When the Sc(Ta) defect in B-Ta2O5 is calculated with DD-RSH-CAM, the emission width at 300 K (electron capture at charge -1) is 0.84 eV.
We ran PBE0-D3(BJ)//ωB97X-D3(BJ) on the gas-phase ion-pair formation e⁻ + Zr(NCO)(OMe)3 → Zr(OMe)3⁺ + NCO⁻ + e⁻ (remark: not checked against measurements) and found that its thermochemical threshold energy at 0 K is 7.64 eV.
We ran r2SCAN+rVV10 on a pseudomorphic Ir overlayer on bare WC(0001)-W (2 atomic layers thick) and found that its work function is 5.54 eV, its shortest distance from the first layer to substrate W is 2.68 Å, its Bader charge per atom of the first layer is -0.36 e, its magnitude of the top layer's Hirshfeld spin moment per atom is 0.72 μB and its top layer's d-band centre relative to the Fermi level is -1.81 eV.
We ran rev-vdW-DF2 on an ordered monolayer of the alkene C13H26 (Si-H* + R-CH=CH2 → Si-CH2CH2R*, R = undecyl) on (2×1)-reconstructed Si(100) surface with each dimer atom capped by a single H (3.38 molecules/nm², 2 per cell) (remark: this kind of calculation missed its lab check) and found that its monolayer thickness (from the uncoated surface's top atom to the molecules', not counting H) is 10.7 Å.
When the gas-phase reaction Ir(CO)4 → Ir(CO)3 + CO is calculated with PBE0-D3(BJ), the Ir-C distance to the leaving ligand in the reactant is 1.915 Å, the total Wiberg-Mayer bond order to the leaving ligand is 0.83, the relaxed force constant of the bond that breaks is 304 N/m, the Bader charge on the leaving ligand in the reactant is -0.15 e and the electronic dissociation energy to unrelaxed fragments is 181 kJ/mol.
When an adlayer of HfCp on Hf/N-terminated HfN(100) (lateral cell area: 1.03 nm²) is calculated with rev-vdW-DF2 (remark: not checked against measurements; the program warned about an electronic state), the mean formation energy per adsorbate (4.9 per nm², against Hf(s), CH4(g) and H2(g)) is 4.60 eV.
When Co segregated to the coincidence interface between Ru(0001) and Ta-terminated TaN(0001) in the WC structure (solute at the most compressed of the Ru sites, 1.01 nm² of interface per solute, matching 16:13 surface unit cells, rotated 13.9°, TaN at 2.2% and 2.2% strain) is calculated with DFT-r2SCAN (remark: not checked against measurements; an idealized interface, with no sites tried inside the TaN), the segregation energy from a substitutional site in bulk Ru (negative if bound) is -0.19 eV.
We ran DFT-r2SCAN on a Zn atom (neighbours O at 1.86, 1.92 and 1.96 Å; H at 1.77 Å; nearest metal Zn at 3.06 Å; 1.77 Å from the defect) at interstitial H (charge 0; as H on metal; nearest metals Zn at 1.8 Å, Zn at 1.9 Å, Zn at 3.0 Å, Ga at 3.2 Å and Zn at 3.3 Å) in a-GaZnO (Ga:Zn = 1:1) (remark: a learned potential made the glass; the structure isn't a minimum in HSE06; the isotropic part lacks core polarization; this form is never the stable one in HSE06) and found that its isotropic ⁶⁷Zn hyperfine coupling is -38.1 MHz, its principal ⁶⁷Zn hyperfine value (smallest in size) is -16.6 MHz, its principal ⁶⁷Zn hyperfine value (middle in size) is -44.5 MHz and its principal ⁶⁷Zn hyperfine value (largest in size) is -53.3 MHz.
We ran DFT-r2SCAN on a Zn atom (bonded to 3 O; to 4 O without the defect; 2.49 Å from the defect) at an O vacancy (charge 0; the missing O was bonded to 1 In, 1 Ga and 2 Zn; nearest metals Ga at 1.7 Å, In at 1.8 Å, Zn at 2.5 Å, Zn at 2.6 Å and Ga at 3.4 Å) in amorphous InGaZnO4 (cooled at 270 K/ps) (remark: such values missed their lab check; a learned potential made the glass) and found that its quadrupole coupling C_Q of ⁶⁷Zn is 47.7 MHz and its field-gradient asymmetry η is 0.67.
We ran a collision-limit estimate on ωB97M(2)//PBE0-D3(BJ) on the gas-phase reaction AsMe2(NCO) → AsMe2 + NCO (remark: not checked against measurements) and found that its log10 of an upper bound on the high-pressure rate constant in s⁻¹ (200 °C) is -20.0, its log10 of an upper bound on the high-pressure rate constant in s⁻¹ (300 °C) is -13.3 and its log10 of an upper bound on the high-pressure rate constant in s⁻¹ (400 °C) is -8.6.
We ran harmonic transition-state theory on RPBE//rev-vdW-DF2 on the reaction Mo(acac)* → Mo* + acac* on Mo(111) (acac: acetylacetonate) (remark: the barrier may be too low, as DFT didn't follow the whole path; an earlier saddle may be higher; the saddle is mainly another motion than the bond's breaking) and found that its log10 of the forward rate constant in s⁻¹ (200 °C) is 3.9, its log10 of the forward rate constant in s⁻¹ (300 °C) is 5.5, its log10 of the forward rate constant in s⁻¹ (400 °C) is 6.7 and its log10 of the backward rate constant in s⁻¹ (300 °C, per site at unit coverages) is 4.3.
We ran DFT-r2SCAN on the V(C) defect in cubic diamond (C) (N↑ − N↓ equivalent to 0 μB at q = 0 and 1 μB at q = -1, higher-lying local minimum at q = -1) (remark: the spin is unsure; may be a broken-symmetry spin state) and found that its mass-weighted displacement ΔQ between the charge states (0/-1) is 0.36 amu^½ Å and its largest displacement of an atom between the charge states (0/-1) is 0.04 Å.
We ran rev-vdW-DF2 on loss of one Cl atom from adsorbed SiCl2N(CH3)2 to the surface, forming SiClN(CH3)2* and Cl*, on Si-terminated TaSi2(10-12) (remark: not checked against measurements) and found that its reaction energy (each species adsorbed separately) is -0.22 eV.
When a shorted MIM capacitor with a wurtzite Al0.67Sc0.33N(0001) dielectric and V(001) electrodes (8 cation planes thick, ordered alloy with zigzag chains of the rarer cation, bcc V strained to fit the film, single domain) is calculated with r2SCAN+rVV10 (remark: not checked against measurements; the electrode is strained by up to 5.4%; an interface reacted; a band edge is near the Fermi level in r2SCAN+rVV10, so carriers may spill into the film), the out-of-plane polarization in the film's middle as a share of the bulk's is 96 %.
We ran LAK on r2SCAN geometries on an O atom (bonded to 3 In and 1 Ga at 1.90 to 2.30 Å) in amorphous In-Ga-Zn oxide (In:Ga:Zn = 2:3:1) (defect-free, quenched sample 2) (remark: such values missed their lab check; a learned potential made the glass) and found that its quadrupole coupling C_Q of ¹⁷O is -2.14 MHz.
When gaseous La(SH)2 (name: bis(sulfanyl)lanthanum) is calculated with PBE0-D3(BJ)//ωB97X-D3(BJ) (remark: not checked against measurements), the vertical ionization energy is 5.80 eV, the adiabatic ionization energy is 5.62 eV and the vertical electron affinity is 1.07 eV.
We ran PBEsol on r2SCAN+rVV10 geometries on a t-HfO2 (110) slab in vacuum (P42/nmc, 2 cation layers) (indices defined for lattice constants 3.6, 3.6, 5.2 Å, nothing adsorbed, not allowed to lower its symmetry) (remark: not checked against measurements) and found that its energy of the crystal that it was cut from relative to the bulk monoclinic (P21/c) phase is 134.8 meV per cation.
When the reaction MoO2Cl2 → MoO2Cl2* (in which the surface's O-Si bond parts) at a full inhibitor layer of (dimethylamino)trimethylsilane (bound by SiMe3(NMe2) → SiC3H9* + C2H6N*; 0.7 per nm²) on dried a-SiO2 substrate with strained Si exposed at the surface and free OH at 1.4 groups/nm² (slab cell with a surface area of 1.45 nm²) is calculated with r2SCAN+rVV10 (remark: an unconfirmed saddle; one patch of a glass that a learned potential made; the slab has a lower form), the Bader charge of the reacting Si atom at the transition state is 3.34 e and the Bader charge of the reacting Mo atom at the transition state is 2.54 e.
We ran HSE06 on r2SCAN geometries on an O atom (bonded to 3 In and 1 Zn; 2.71 Å from the defect) at an O vacancy holding one H (charge +1; as H on metal; the missing O was bonded to 3 In; nearest metals In at 2.0 Å, In at 2.3 Å, In at 2.5 Å, Zn at 3.6 Å and In at 3.7 Å) in non-crystalline In–Ga–Zn oxide with [In]:[Ga]:[Zn] = 3:1:2 (remark: such values missed their lab check; a learned potential made the glass) and found that its quadrupole coupling C_Q of ¹⁷O is -1.95 MHz.
When outward diffusion of O at the Si-terminated MnP-type RhSi(011) surface (axes b < a < c, 1.3 O atoms/nm², from its most stable site 2.15 to 4.3 Å deep to that up to 2.15 Å deep) is calculated with rev-vdW-DF2 (remark: not checked against measurements; a whole plane shifted sideways, so it may depend on the slab's size), the overall barrier (without zero-point energy) is 0.16 eV, the zero-point correction to the barrier is -0.02 eV and the rate prefactor (300 °C) is 5e+12 s⁻¹.
We ran detailed balance with unit sticking on rev-vdW-DF2 on SiH3N(CH3)2 adsorbed on Si-terminated ZrSi2(021) (axes c < a < b) (remark: this method missed its lab check on binding energies) and found that its log10 of the desorption rate constant in s⁻¹ (200 °C) is 6.8, its log10 of the desorption rate constant in s⁻¹ (300 °C) is 8.9 and its log10 of the desorption rate constant in s⁻¹ (400 °C) is 10.3.
We ran PBEsol ΔSCF on r2SCAN+rVV10 geometries on a surface Si atom (bonded to 2 Co and 3 Si, and to F of the adsorbate; level with the adsorbate-free surface's top heavy atom) beside reacted F2 (split into 2 × F (on Si)) on clean CoSi2(111) surface with Si–Co–Si trilayer termination (areal coverage of 0.91 per square nanometer) (remark: its lab check passed, but had no case like this; other products may be lower) and found that its core-level Si 2p3/2 binding energy (from the Fermi level, calibrated to one measured line) is 99.96 eV and its core-level Si 2p3/2 binding-energy shift (relative to the substrate's own line) is 0.38 eV.
When the gas-phase dissociative electron attachment e⁻ + Mn(MeCp)(CO)2 → Mn(CO)2 + MeCp⁻ is calculated with r2SCAN-D4//ωB97X-D3(BJ) (remark: not checked against measurements; a ground state's spin is unsure), the thermochemical threshold energy at 0 K is 1.97 eV.
When the aqueous oxidation of the Si-Si bond of SiH(GeH3)2-SiH3 (a cluster model of SiGe) by HO2⁻ (stepwise oxidative pathway, 1 M etchant, 3 added explicit waters) is calculated with LC-ωPBE-D3(BJ)/SMD//B3LYP-D4 (remark: this method missed its lab check), the Gibbs energy barrier at 25 °C (largest rise from the reactants or any minimum reached first) is 83.3 kJ/mol and the log10 of the Eyring rate per bond in s⁻¹ (25 °C, 1 mol/L of etchant) is -1.8.
When O interstitial in an amorphous In-Zn mixed oxide (In:Zn = 1:2 by moles of metal) (at a site where it rests at charge 0 as a peroxide ion, with O bonded to Zn at 1.99 Å, In at 2.13 Å, Zn at 2.45 Å, and O bonded to Zn at 2.08 Å, In at 2.30 Å, In at 2.31 Å) is calculated with HSE06 (relaxed in HSE06) (remark: a learned potential made the glass; not checked against measurements, and a related check on crystals missed; the RPA puts such levels lower in energy; one site in one model; includes a lasting rearrangement of the glass), the transition level below conduction band (0/-2) is 0.80 eV.
When a surface O atom (bonded to H and Al, and to Si of the adsorbate; 0.5 Å below the adsorbate-free surface's top heavy atom) beside intact adsorbed SiI4 on Al2O3 (amorphous, 7.2 surface OH per nm²) (areal coverage of 0.90 per square nanometer) is calculated with HSE06 ΔSCF on r2SCAN+rVV10 geometries (remark: its lab check passed, but had no case like this; one small patch, and a learned potential made the glass; the surface is metastable, as it has a lower form; at best metastable, as a reacted form is lower), the core-level O 1s binding energy (from the vacuum level of the adsorbate-free surface, calibrated to one measured line) is 537.21 eV and the core-level O 1s binding-energy shift (relative to the substrate's own line) is 1.22 eV.
When a free-standing (011) slab of polar orthorhombic (Pca21) ZrO2 with 12 cation layers (spontaneous polarization along c, positive termination gains 1 F⁻ and negative termination has 1 O swapped for F, both per 38 Å²) is calculated with r2SCAN on r2SCAN+rVV10 geometries (remark: not checked against measurements), the surface energy (mean of both faces, relative to the crystal and free HF and H2O at 0 K) is 0.90 J/m², the energy relative to the bulk monoclinic (P21/c) phase and free HF and H2O at 0 K is 226.5 meV per cation, the energy of the crystal that it was cut from relative to the bulk monoclinic (P21/c) phase is 50.0 meV per cation and the vacuum level at the polarization's positive face minus that at its negative face is 2.09 eV.
When a C atom (in C4H10AlO; bonded to H, O and 2 C) of reacted AlMe2(OiPr) (split into C4H10AlO (on Ni and Si) and CH3 (on Si)) on bare NiSi(010), in the setting Pnma, whose b is the shortest axis (coverage 0.44 per nm²) is calculated with r2SCAN+rVV10 (remark: the thin slab distorts; the surface is metastable, as it has a lower form; other products may be lower), the bond length C-H is 1.09 Å, the bond length C-O is 1.49 Å, the bond length C-C is 1.51 Å and the height above the adsorbate-free surface's top heavy atom is 2.9 Å.
We ran HISS on near-interface V_O in a Hf0.5Zr0.5O2/SiO2/Si(001) heterostructure (3.7 Å into the amorphous Hf0.5Zr0.5O2 from interface 3, the second interface of SiO2 with Hf0.5Zr0.5O2, at a site bonded to 2 Hf + 1 Zr) (remark: one site in one model; not converged with the cell's size; a lower structure may be missing; the same calculation in HSE06 missed its lab check) and found that its effective correlation energy U (charge +1) is -0.16 eV.
When the aqueous conversion of [BOF(OH)2]²⁻ (tetrahedral, singlet) to [BO2F]²⁻ (trigonal planar, singlet) (equation balanced using liquid H2O) is calculated with PBE0-D3(BJ)/SMD//B3LYP-D4 with no outer waters (remark: not checked against measurements), the standard Gibbs energy change at 25 °C is -0.6 kJ/mol.
When a Zn atom (bonded to 4 O; 2.69 Å from the defect) at an O vacancy holding two H (charge +2; as one H on metal and a hydroxyl; the missing O was bonded to 1 In, 1 Ga and 2 Zn; nearest metals Ga at 1.9 Å, Zn at 2.0 Å, Zn at 2.2 Å, In at 3.1 Å and Ga at 3.5 Å) in non-crystalline In–Ga–Zn oxide with [In]:[Ga]:[Zn] = 1:3:6 is calculated with LAK on r2SCAN geometries (remark: such values missed their lab check; a learned potential made the glass; the sign means little, as η is near 1), the quadrupole coupling C_Q of ⁶⁷Zn is -11.9 MHz.
When TiO2:Al,Ta (rutile, 2 Al_Ti + 2 Ta_Ti in 8 f.u.) (lowest arrangement found, stress-free, space group Imma) is calculated with HSE06 on r2SCAN+rVV10 geometries (remark: not checked against measurements), the theoretical band gap is 3.68 eV.